The band of the O-H stretch of hydrogen-bonded OH bonded to Si (one mode per cell) at the reacting site before the step O-MoCl3(OH)* + H2O → O-MoCl2(OH)2* + HCl (earlier: MoCl5 binds at O-H and loses Cl as HCl, then H2O replaces the grafted group's Cl with OH, releasing HCl) on (101) surface of α-cristobalite SiO2 with 4.9 Q³ silanols/nm² (lateral cell size 1.6 nm²) was studied in r2SCAN+rVV10 (remark: such values missed their lab check in r2SCAN+rVV10; rough for a hydrogen-bonded group), where its fundamental frequency in the Morse oscillator model equals 3438 cm^-1.

The Sn_Hf–W_Hf center in monoclinic hafnium(IV) oxide [P2_1/c] (charge 0, spin 1, about C1 symmetry, nucleus: O with 1 W at 2.04 Å, 1 Hf at 2.05 Å and 1 Sn at 2.10 Å, 2.04 Å from the atom with the most spin) was studied in HSE06, where its isotropic hyperfine interaction with the oxygen-17 nucleus equals 1.78 MHz, its anisotropic ¹⁷O hyperfine coupling constant b (A∥ = a + 2b) equals -4.13 MHz, its ¹⁷O quadrupole coupling constant equals 3.37 MHz, its asymmetry of the EFG tensor equals 0.73, its Voronoi atomic spin population ρ equals 0.083 electrons and its l = 1 component of the spin population in the atom's PAW sphere equals 0.022 electrons.